Simulation summary

formula & symmetry & theory & result \\
\hline
Rh2WIn & P4/mmm & DFT-r2SCAN & unscreened plasma energy of free electrons 5.79 eV; least unscreened plasma energy over polarisations 5.71 eV; lowest plasmon 13.41 eV; plasmonic quality −ε1/ε2 at 633 nm 0.13; sunlight absorbed by an opaque piece 38 %; daylight through a 10 nm film 18 % \\
Ag5Au2In & Pbam & DFT-r2SCAN & unscreened plasma energy of free electrons 7.05 eV; least unscreened plasma energy over polarisations 6.73 eV; plasmonic quality −ε1/ε2 at 633 nm 1.9; sunlight absorbed by an opaque piece 15 %; daylight through a 10 nm film 38 %; width of hyperbolic range 0.00 eV \\
PdAuZnGa & F-43m & DFT-r2SCAN & unscreened plasma energy of free electrons 8.44 eV; lowest plasmon 12.08 eV; plasmonic quality −ε1/ε2 at 633 nm 2.2; sunlight absorbed by an opaque piece 25 %; daylight through a 10 nm film 51 %; mean interband ε2 from 800 to 2500 nm 6.5 \\
SrPt2Ga2 & I4/mmm & DFT-r2SCAN & unscreened plasma energy of free electrons 4.18 eV; least unscreened plasma energy over polarisations 3.65 eV; lowest plasmon 13.89 eV; plasmonic quality −ε1/ε2 at 633 nm 0.34; sunlight absorbed by an opaque piece 37 %; daylight through a 10 nm film 29 % \\
La2YPt9 & R-3m & DFT-r2SCAN & unscreened plasma energy of free electrons 3.07 eV; least unscreened plasma energy over polarisations 2.38 eV; plasmonic quality −ε1/ε2 at 633 nm 0.19; sunlight absorbed by an opaque piece 40 %; daylight through a 10 nm film 22 %; width of hyperbolic range 0.00 eV \\
SrCu4Ag & Cmmm & DFT-r2SCAN & unscreened plasma energy of free electrons 5.96 eV; least unscreened plasma energy over polarisations 4.79 eV; lowest plasmon 7.14 eV; plasmonic quality −ε1/ε2 at 633 nm 1.1; sunlight absorbed by an opaque piece 29 %; daylight through a 10 nm film 42 % \\
Ti2NiRu & P4/mmm & DFT-r2SCAN & unscreened plasma energy of free electrons 3.55 eV; least unscreened plasma energy over polarisations 3.15 eV; lowest plasmon 14.35 eV; sunlight absorbed by an opaque piece 45 %; daylight through a 10 nm film 20 %; width of hyperbolic range 0.00 eV \\
MgNiSi2 & Cmcm & DFT-r2SCAN & unscreened plasma energy of free electrons 4.75 eV; least unscreened plasma energy over polarisations 4.33 eV; lowest plasmon 18.32 eV; sunlight absorbed by an opaque piece 41 %; daylight through a 10 nm film 15 %; width of hyperbolic range 0.00 eV \\
Mg3Cu4Ga2 & C2/m & DFT-r2SCAN & unscreened plasma energy of free electrons 6.10 eV; least unscreened plasma energy over polarisations 4.90 eV; lowest plasmon 13.14 eV; plasmonic quality −ε1/ε2 at 633 nm 1.4; sunlight absorbed by an opaque piece 27 %; daylight through a 10 nm film 32 % \\
B2 ErMg & - & DFT-r2SCAN & unscreened plasma energy of free electrons 4.41 eV; lowest plasmon 11.97 eV; plasmonic quality −ε1/ε2 at 633 nm 0.20; sunlight absorbed by an opaque piece 43 %; daylight through a 10 nm film 29 %; mean interband ε2 from 800 to 2500 nm 19 \\
CoNiCuAl & F-43m & DFT-r2SCAN & unscreened plasma energy of free electrons 4.87 eV; lowest plasmon 16.34 eV; plasmonic quality −ε1/ε2 at 633 nm 0.67; sunlight absorbed by an opaque piece 35 %; daylight through a 10 nm film 31 %; mean interband ε2 from 800 to 2500 nm 43 \\
Ti4AuSbN2 & P-6m2 & DFT-r2SCAN & unscreened plasma energy of free electrons 3.85 eV; least unscreened plasma energy over polarisations 2.15 eV; lowest plasmon 15.14 eV; plasmonic quality −ε1/ε2 at 633 nm 0.02; sunlight absorbed by an opaque piece 39 %; daylight through a 10 nm film 20 % \\
Rh8Pt2Al & C2/m & DFT-r2SCAN & unscreened plasma energy of free electrons 3.91 eV; least unscreened plasma energy over polarisations 3.44 eV; plasmonic quality −ε1/ε2 at 633 nm 1.0; sunlight absorbed by an opaque piece 20 %; daylight through a 10 nm film 13 %; width of hyperbolic range 0.00 eV \\
Sc3Ni8Ge & R3m & DFT-r2SCAN & unscreened plasma energy of free electrons 2.50 eV; least unscreened plasma energy over polarisations 2.23 eV; lowest plasmon 13.85 eV; plasmonic quality −ε1/ε2 at 633 nm 0.21; sunlight absorbed by an opaque piece 38 %; daylight through a 10 nm film 20 % \\
MgPd2Sn & Fm-3m & DFT-r2SCAN & unscreened plasma energy of free electrons 7.56 eV; lowest plasmon 2.26 eV; width of clear window above plasmon 0.00 eV; plasmonic quality −ε1/ε2 at 633 nm 2.3; sunlight absorbed by an opaque piece 29 %; daylight through a 10 nm film 74 % \\
Rh4InAs3 & Imm2 & DFT-r2SCAN & unscreened plasma energy of free electrons 3.08 eV; least unscreened plasma energy over polarisations 2.54 eV; lowest plasmon 18.95 eV; sunlight absorbed by an opaque piece 47 %; daylight through a 10 nm film 24 %; width of hyperbolic range 0.00 eV \\